PBE+D3(BJ) run on Ti2SSeTe2 [P3m1] (remark: doubtful: the result may have an error that comes from the set-up or the analysis) finished: Ti-site bond distance averaged over the first neighbor shell = 2.562 angstrom
GGA-PBEsol run on Ni₄SiTi₃ [Pm] finished: Ti-site bond distance averaged over the first neighbor shell = 2.527 angstrom